Computed values

cubic SbNa3 (Fm-3m), (110) surface, 10.7 Å film
functional: DFT (r2SCAN)
CBM depth below vacuum: 2.7 eV
expt.: SbNa3 (P63/mmc): electron affinity 2.1 eV

HfO2(001) surface (Pbca), 15.2 Å thick
functional: DFT (PBE)
CBM depth below vacuum: 3.4 eV
expt.: HfO2 (phase not stated): electron affinity 2.5 eV

SSr, film with its surfaces parallel to the (001) planes, thickness: approx. 12 Å
functional: PBE0@PBE
CBM depth below vacuum: 1.3 eV

SnSiGe2 (I-42d), (110) surface, 8.4 Å film, hydrogen-capped
functional: DFT (r2SCAN)
CBM depth below vacuum: 3.3 eV

ZrGeO4 (I41/a), (001) surface, 10.5 Å film
functional: HSE06@PBE
CBM depth below vacuum: 2.9 eV

AlGaIn2P4(11-20) surface (P3m1), 10.1 Å thick
functional: HSE06@PBE
CBM depth below vacuum: 3.6 eV

PbSe2Sn(11-20) surface (R-3m), 8.5 Å thick
functional: DFT (PBE)
CBM depth below vacuum: 3.7 eV

InN2Sc(11-20) surface (R-3m), 6.5 Å thick
functional: DFT (LDA)
CBM depth below vacuum: 4.6 eV

HfO4W(100) surface (P2_1), 9.8 Å thick
functional: PW91
CBM depth below vacuum: 4.5 eV

InGaSSe (R3m), sheet, 2 layers
functional: HSE06@PBE
remark: doubtful
CBM depth below vacuum: 4.6 eV

GeSe2(110) surface (I-42d), 12.8 Å thick
functional: DFT (PBE)
CBM depth below vacuum: 4.7 eV

CdHgSTe(11-20) surface (R3m), 8.7 Å thick
functional: hybrid DFT (HSE06)
CBM depth below vacuum: 4.2 eV

GaAlSbAs (R3m), (11-20) surface, 6.3 Å film
functional: DFT (LDA)
CBM depth below vacuum: 4.9 eV

zinc-blende GaN (F-43m), (110) surface, 8.0 Å film
functional: DFT (r2SCAN)
CBM depth below vacuum: 4.0 eV
expt.: GaN (wurtzite, P63mc): electron affinity 4.1 eV (298 K)

InN4ScY2(100) surface (I4/mmm), 9.5 Å thick
functional: DFT (PBE)
CBM depth below vacuum: 3.0 eV

zincblende AlN(110) surface, 12.4 Å thick
functional: PBE0@PBE
CBM depth below vacuum: 2.2 eV
expt.: AlN (phase not stated): electron affinity 1.9 eV (clean surface, approximate)

HgPbTe2 (P3m1), nanosheet, 1L
functional: r2SCAN+D3(BJ)
CBM depth below vacuum: 4.7 eV

GaAlN2 (P3m1), (11-20) surface, 7.9 Å film
functional: RPBE
CBM depth below vacuum: 3.3 eV

AsGa2P(11-20) surface (R3m), 5.8 Å thick
functional: DFT (r2SCAN)
CBM depth below vacuum: 4.9 eV

GeSb2Te4 (R3m), nanosheet, 1L
functional: rev-vdW-DF2
remark: doubtful
CBM depth below vacuum: 4.4 eV

wurtzite ClCu(10-10) surface (P6_3mc), 9.9 Å thick
functional: BLYP
CBM depth below vacuum: 4.0 eV

In3Al3SbP2As3 (P31m), (10-10) surface, 6.2 Å film
functional: DFT (PBEsol)
CBM depth below vacuum: 4.5 eV

rocksalt MgS(001) surface, 15.5 Å thick
functional: HSE06@PBE
CBM depth below vacuum: 2.3 eV

GeO4Sn2Zn (Pm), nanosheet, 2-layer-thick film
functional: optB88-vdW
remark: doubtful
CBM depth below vacuum: 2.6 eV

AlIn4P4Sb(100) surface (I-4), 18.7 Å thick
functional: DFT (PBEsol)
CBM depth below vacuum: 3.6 eV

AlO3Y(11-20) surface (R-3c), 5.3 Å thick
functional: DFT (LDA)
CBM depth below vacuum: 2.7 eV

AlNaSi(100) surface (P4/nmm), 4.1 Å thick
functional: RPBE
CBM depth below vacuum: 2.7 eV

CdHgSe2(11-20) surface (P3m1), 8.8 Å thick
functional: DFT (PBE)
CBM depth below vacuum: 4.6 eV

BiGaIIn(10-10) surface (P6_3mc), 4.4 Å thick
functional: DFT (PBE)
CBM depth below vacuum: 4.5 eV

PbS2Sn(110) surface (P4/mmm), 8.8 Å thick
functional: vdW-DF-cx
CBM depth below vacuum: 3.7 eV

Ti2N2ClBr (Pmm2), sheet, 3 layers
functional: DFT (LDA)
remark: doubtful
CBM depth below vacuum: 5.7 eV

BiSbTe3 (R3m), nanosheet, 2-layer-thick film
functional: r2SCAN+rVV10
remark: doubtful
CBM depth below vacuum: 4.4 eV